DFT results

| Formula | Symmetry | System | Theory | Energy of formation [eV] |
|---|---|---|---|---|
| MgZr4InC2 | #187 | neutral antisite Mg on the Zr sublattice (site 2 of 2), 32-atom cell, from the pure elements | r²SCAN | 1.73 |